Computed values

r2SCAN run on Ga7 P6 Sb1 (R3m), neutral antimony-on-gallium antisite (Sb_Ga) (site 4 of 7), 42-atom supercell finished: average outward displacement of the defect's nearest neighbors = 0.273 Å, max. displacement of host atoms = 0.321 Å